Computed values

Compound, Symmetry, Functional, Electric field gradient (EFG) Vzz at silicon nuclei [×10²¹ V/m²], EFG asymmetry (Si)
Zr3PdAl3Si2, P-62m, r2SCAN meta-GGA, -2.51, 0.00